At the transition-state theory on r2SCAN+rVV10 level, the reaction N-H* + Ru(PhEt)(Et-chd) → N-Ru(PhEt)(Et-chd·H)* (Ru(PhEt)(Et-chd) = (1-ethyl-1,4-cyclohexadiene)(ethylbenzene)ruthenium) on a-Si₃N₄ slab terminated by NH₂ (4.3 nm⁻²) and NH (4.3 nm⁻²) (1.16 nm² supercell, gas pressure 10 Pa) (remark: this method missed its lab check on sticking probabilities; a lower path may exist; crowded by its periodic images; its edge-sharing tetrahedra may be unusually reactive; one patch of a glass that a learned potential made; the slab has a lower form; with estimated vibrations) shows a lg(A/s⁻¹) for the forward reaction of the adsorbed reactant, T = 250 °C of 11.6 and a log10 of the rate constant from the adsorbed state in s⁻¹ at 250 °C of -4.6.